crystal & space group & theory & result \\
\hline
CuCo$_{2}$Fe$_{3}$P$_{6}$O$_{24}$ & P1, no. 1 & r²SCAN+U & plasma energy 0.21 eV; v$_{F}$,rms 0.58 ×10⁵ m/s; figure of merit ρ$_{0λ}$ 673 ×10⁻¹⁶ Ω m²; ħω_p,min 0.13 eV; largest principal value of ω$_{p}$ 0.26 eV; resistivity–mean free path product along the best axis 477 ×10⁻¹⁶ Ω m² \\
Sc$_{4}$ZnSe$_{3}$ & Cmmm, no. 65 & r2SCAN & plasma energy 2.78 eV; v$_{F}$,rms 4.34 ×10⁵ m/s; figure of merit ρ$_{0λ}$ 28.8 ×10⁻¹⁶ Ω m²; ħω_p,min 2.46 eV; largest principal value of ω$_{p}$ 2.96 eV; resistivity–mean free path product along the best axis 26.5 ×10⁻¹⁶ Ω m² \\
Ag$_{3}$PtY$_{2}$ & Pmm2, no. 25 & r2SCAN & plasma energy 4.51 eV; v$_{F}$,rms 5.28 ×10⁵ m/s; figure of merit ρ$_{0λ}$ 13.8 ×10⁻¹⁶ Ω m²; ħω_p,min 3.47 eV; largest principal value of ω$_{p}$ 5.39 eV; resistivity–mean free path product along the best axis 10.2 ×10⁻¹⁶ Ω m² \\
Pd$_{4}$TiZr$_{2}$As$_{4}$ & Pm, no. 6 & r2SCAN & plasma energy 1.09 eV; v$_{F}$,rms 2.45 ×10⁵ m/s; figure of merit ρ$_{0λ}$ 109 ×10⁻¹⁶ Ω m²; ħω_p,min 0.89 eV; largest principal value of ω$_{p}$ 1.20 eV; resistivity–mean free path product along the best axis 87.6 ×10⁻¹⁶ Ω m² \\
Cu$_{5}$GeP & P4/mmm, no. 123 & r2SCAN & plasma energy 6.03 eV; v$_{F}$,rms 8.36 ×10⁵ m/s; figure of merit ρ$_{0λ}$ 11.6 ×10⁻¹⁶ Ω m²; ħω_p,min 5.55 eV; largest principal value of ω$_{p}$ 6.25 eV; resistivity–mean free path product along the best axis 11.0 ×10⁻¹⁶ Ω m² \\
ReLaBa$_{2}$O$_{6}$ & Fm$\bar{3}$m, no. 225 & r2SCAN & plasma energy 1.84 eV; v$_{F}$,rms 2.24 ×10⁵ m/s; figure of merit ρ$_{0λ}$ 34.3 ×10⁻¹⁶ Ω m²; transport spin polarization 100 % \\
In$_{2}$Y$_{5}$O$_{2}$ & Imma, no. 74 & r2SCAN & plasma energy 1.89 eV; v$_{F}$,rms 2.72 ×10⁵ m/s; figure of merit ρ$_{0λ}$ 39.2 ×10⁻¹⁶ Ω m²; ħω_p,min 1.58 eV; largest principal value of ω$_{p}$ 2.38 eV; resistivity–mean free path product along the best axis 25.3 ×10⁻¹⁶ Ω m² \\
Pt$_{2}$Y$_{3}$Ge$_{4}$ & C2/m, no. 12 & r2SCAN & plasma energy 3.07 eV; v$_{F}$,rms 4.42 ×10⁵ m/s; figure of merit ρ$_{0λ}$ 25.5 ×10⁻¹⁶ Ω m²; ħω_p,min 2.62 eV; largest principal value of ω$_{p}$ 3.65 eV; resistivity–mean free path product along the best axis 19.7 ×10⁻¹⁶ Ω m² \\
Sr3Au2In4 & C2/m & r2SCAN & plasma energy 3.20 eV; v$_{F}$,rms 4.82 ×10⁵ m/s; figure of merit ρ$_{0λ}$ 25.9 ×10⁻¹⁶ Ω m²; ħω_p,min 2.31 eV; largest principal value of ω$_{p}$ 3.96 eV; resistivity–mean free path product along the best axis 16.8 ×10⁻¹⁶ Ω m² \\
IrRuTaSc & F$\bar{4}$3m, no. 216 & r2SCAN & plasma energy 4.86 eV; v$_{F}$,rms 4.81 ×10⁵ m/s; figure of merit ρ$_{0λ}$ 10.8 ×10⁻¹⁶ Ω m²; transport spin polarization 40 % \\
Cu4AuAl & C2/m & r2SCAN & plasma energy 8.09 eV; v$_{F}$,rms 10.6 ×10⁵ m/s; figure of merit ρ$_{0λ}$ 8.24 ×10⁻¹⁶ Ω m²; ħω_p,min 7.86 eV; largest principal value of ω$_{p}$ 8.44 eV; resistivity–mean free path product along the best axis 7.77 ×10⁻¹⁶ Ω m² \\
BeRh$_{5}$Sc$_{2}$B$_{2}$ & P4/mbm, no. 127 & r2SCAN & plasma energy 3.26 eV; v$_{F}$,rms 3.63 ×10⁵ m/s; figure of merit ρ$_{0λ}$ 18.1 ×10⁻¹⁶ Ω m²; ħω_p,min 3.04 eV; largest principal value of ω$_{p}$ 3.67 eV; resistivity–mean free path product along the best axis 14.1 ×10⁻¹⁶ Ω m² \\
Zn$_{4}$Rh$_{2}$Ca$_{3}$ & C2/m, no. 12 & r2SCAN & plasma energy 3.85 eV; v$_{F}$,rms 5.85 ×10⁵ m/s; figure of merit ρ$_{0λ}$ 20.2 ×10⁻¹⁶ Ω m²; ħω_p,min 3.05 eV; largest principal value of ω$_{p}$ 4.45 eV; resistivity–mean free path product along the best axis 15.2 ×10⁻¹⁶ Ω m² \\
Zr$_{3}$MgSc$_{6}$ & P2$_{1}$/m, no. 11 & r2SCAN & plasma energy 1.76 eV; v$_{F}$,rms 1.69 ×10⁵ m/s; figure of merit ρ$_{0λ}$ 29.2 ×10⁻¹⁶ Ω m²; ħω_p,min 1.06 eV; largest principal value of ω$_{p}$ 2.52 eV; resistivity–mean free path product along the best axis 15.2 ×10⁻¹⁶ Ω m² \\
AuPd$_{3}$La$_{2}$P$_{4}$ & P$\bar{4}$m2, no. 115 & r2SCAN & plasma energy 3.38 eV; v$_{F}$,rms 5.23 ×10⁵ m/s; figure of merit ρ$_{0λ}$ 23.7 ×10⁻¹⁶ Ω m²; ħω_p,min 2.55 eV; largest principal value of ω$_{p}$ 3.73 eV; resistivity–mean free path product along the best axis 19.5 ×10⁻¹⁶ Ω m² \\
tetragonal Br2ISbYb3 & P4/mmm & r²SCAN+rVV10 & plasma energy 0.46 eV; v$_{F}$,rms 2.01 ×10⁵ m/s; figure of merit ρ$_{0λ}$ 585 ×10⁻¹⁶ Ω m²; ħω_p,min 0.30 eV; largest principal value of ω$_{p}$ 0.53 eV; resistivity–mean free path product along the best axis 487 ×10⁻¹⁶ Ω m² \\